Computed values

Formula, Space group, System, Theory, Remark, Result
a free-standing (010) film of 6 cation layers cut from monoclinic (P21/c) ZrO2, -, with 2 H2O taken up on each face per 27 Å² cell, r²SCAN+rVV10, not checked against measurements, "mean cation–anion bond length in cation layer 1 (numbered from the surface, average of the two faces) 2.145 Å; mean cation–anion bond length in cation layer 2 (numbered from the surface, average of the two faces) 2.146 Å; mean cation–anion bond length in cation layer 3 (numbered from the surface, average of the two faces) 2.144 Å"
4H-SiC, -, "Si-site Sc, 4H polytype, charge 0, spin 1/2, on the quasi-cubic site of Si, about Cs symmetry, nucleus: C with 3 Si at 1.86 to 1.88 Å and 1 Sc at 2.16 Å, with the most spin", HSE, -, principal ¹³C hyperfine coupling constant of smallest magnitude 3.18 MHz; intermediate-magnitude principal value of the ¹³C hyperfine tensor 3.32 MHz; A(¹³C) principal value (largest in magnitude) 154 MHz; core-polarization contribution to the ¹³C isotropic hyperfine coupling constant -58.1 MHz
hexagonal La₂O₃, -, "defect pair of an O vacancy and La-site Si, charge +3, at a 4-fold site of O, 6-fold site of O and a 4-fold site of O, C1 symmetry, local vibrational mode: the highest of 4", r²SCAN, "its lab check passed, but had no case like this", harmonic vibrational frequency 845 cm^-1; harmonic frequency with the defect's ²⁸Si replaced by ³⁰Si 831 cm^-1
Ni, Fm3̄m, "free-standing 0.73 nm diameter [100] nanowire, 14 atoms/cell", GGA-PBEsol, a lower magnetic state may have been missed, "largest atomic moment, m_max 0.81 μ_B; min. on-site moment μ_min (negative if antiparallel to μ_max) 0.67 μ_B; summed site magnetic moments Σm_i per 14-atom cell 10.30 μ_B"
ordered Hf₀.₅Zr₀.₅O₂, Pc, "Hf-site W, polar orthorhombic phase, Hf and Zr in alternate (001) planes, charge -2, spin 1, about C1 symmetry, nucleus: Hf with 7 O at 2.06 to 2.24 Å, 3.29 Å from the atom with the most spin", DD-PBE0 on HSE06 geometries, hardly checked against measurements for such a metal; this charge is never the stable one; the isotropic part lacks core polarization, isotropic hyperfine coupling constant of ¹⁷⁷Hf 3.17 MHz; dipolar ¹⁷⁷Hf hyperfine coupling constant T (A∥ = a_iso + 2T) 0.36 MHz
uncovered (0001) face of ruthenium, -, "band of the umbrella of CH3 bonded to Ga (2 modes per cell) at the reacting site after the step GaMe3 → GaMe2* + Me*, simulation cell of 1.0 nm²", r²SCAN+rVV10, such values missed their lab check in r2SCAN+rVV10; the product may have lower forms, intensity-weighted band center in the harmonic approximation 1169 cm^-1; ω_harm (D in place of H) 901 cm^-1
wurtzite GaN, P6₃mc, "Ga-site Ru, charge -1, spin 2, about Cs symmetry, nucleus: N with 3 Ga at 1.89 to 1.91 Å and 1 Ru at 2.16 Å, 2.16 Å from the atom with the most spin", HSE, the ground state is unsure, ¹⁴N principal hyperfine coupling constant (smallest in magnitude) 3.99 MHz; ¹⁴N HFC principal value Aii (second largest in magnitude) 4.64 MHz; ¹⁴N HFC tensor principal value of greatest magnitude 6.72 MHz; core contribution to A_iso(¹⁴N) -1.50 MHz
(0001) surface of β-Si₃N₄ with 6.0 NH₂ nm⁻² and 6.0 NH nm⁻², -, "etch step (*N)2SiF2 + HF(g) → (*N)SiF3 + *NH (HF breaking the Si-N back bond; once the site has reacted with 1 HF; the site also has a dative bond to *NH2), cell area 1.50 nm²", transition-state theory on r²SCAN+rVV10, this method missed its lab check on barriers; a higher saddle may lie on the way, "lg(r/s⁻¹) per free surface site at 250 °C, starting from the gas at a pressure of 1 Torr 0.4; lg(r/s⁻¹) per free surface site at 600 °C, starting from the gas at a pressure of 1 Torr 1.3; log10 k_ads→TS (s⁻¹) at 25 °C, adsorbed state as reactant -5.7; log10 k_ads→TS (s⁻¹) at 250 °C, adsorbed state as reactant 2.1; log10 k_ads→TS (s⁻¹) at 600 °C, adsorbed state as reactant 6.3"
defect complex of an oxygen vacancy and an added sulfur atom near the a-HfO₂/a-In₂O₃ heterointerface, -, "a-HfO₂ side of interface 1, d = 5.4 Å", HISS, one site in one model; the defect moves or rebonds away from this site; includes a wider rearrangement of the stack; an unsure charge correction; its depth differs with its charge; the same calculation in HSE06 missed its lab check, +6/0 trap level above the valence band edge of amorphous In₂O₃ 2.72 eV
TiN, Fm3̄m, "Os diffusing by the vacancy mechanism, on the N sublattice, in a pair with one N vacancy", r²SCAN, this method missed its lab check, activation energy for diffusion with a frozen-in vacancy concentration 2.44 eV
free-standing cubic (P4̄3m) HfO₂(111) slab with 5 cation layers, -, "H₂O adsorbed on both faces, 4 per 44 Å² on each", r²SCAN on r²SCAN+rVV10 geometries, "not checked against measurements; the film left that phase as it relaxed, and what it became depends on the search; some molecules are loosely bound and turn easily; sensitive to the arrangement of H", absolute vacuum-level difference between the two surfaces 3.42 eV
"SiO₂(101) (α-cristobalite, 4.9 single silanols/nm²)", -, "band of the bend of CH bonded to two C and Hf (the 2nd highest in wavenumber of 6 such; one mode per cell) at the reacting site before the step O-Hf(C5H5)(NMe2)(OH)* + H2O → O-Hf(C5H5)(OH)2* + HNMe2 (earlier: HfCp(NMe2)3 binds at O-H and loses NMe2 as HNMe2, then H2O replaces the grafted group's NMe2 with OH, releasing HNMe2), simulation cell of 1.6 nm²", GGA-PBEsol, not checked against measurements, out-of-plane IR intensity per cell 0.7 km/mol
a shorted capacitor of polar (Pca21) HfO2 (001) between Ti-ended TiN(111) electrodes, -, "8 cation planes thick, rock-salt TiN strained to fit the film, abrupt single-domain model, polarization counted from cubic fluorite, with 1/2 O added and 1/2 H added for each outermost cation at its top interface, at the bottom electrode", PBEsol on r²SCAN+rVV10 geometries, the same calculation in r2SCAN+rVV10 missed its lab check; includes any change in the interface's bonding, switching-induced shift of the electron injection barrier (P away from minus toward the electrode) -0.17 eV
amorphous InGaO_x (In/Ga = 1/2), -, "Ga atom (bonded to 5 O; 3.16 Å from the defect) at interstitial H (charge -1; as a hydroxyl; nearest metals Ga at 2.4 Å, In at 2.7 Å, Ga at 2.8 Å, Ga at 3.1 Å and Ga at 3.2 Å)", r²SCAN, "such values missed their lab check; a learned potential made the glass; metals trap two of the electrons, and in HSE06 such forms are almost never as stable as charge +1; includes a lasting rearrangement of the glass", C_Q (e²qQ/h) of ⁷¹Ga -31.7 MHz; quadrupole asymmetry parameter η 0.55
a Ge dangling bond (backed by three Si) near the interface of SiO2 on relaxed Si0.75Ge0.25(001), -, "0.5 Å into the Si0.75Ge0.25 from interface 2, total charge 0, reaction: Ge• + HF → Ge-F + H", RPBE + transition-state theory with a kT/h prefactor, "one path at one site in one model; the released atom ends up bonded, not free; not checked against measurements", "common logarithm of the forward rate coefficient in s⁻¹, with zero-point correction, at 125 °C -0.4; common logarithm of the forward rate coefficient in s⁻¹, with zero-point correction, at 400 °C 5.3"
"hydrogen transfer from cyclo[C(CH₂)CCHCHCH]* to the Si-terminated ZrSi₂(021) surface (axes c < a < b), giving cyclo[C(CH)CCHCHCH]* + H*", -, -, optB88-vdW//rev-vdW-DF2, not checked against measurements, reaction energy at infinite separation of the adsorbed species -0.28 eV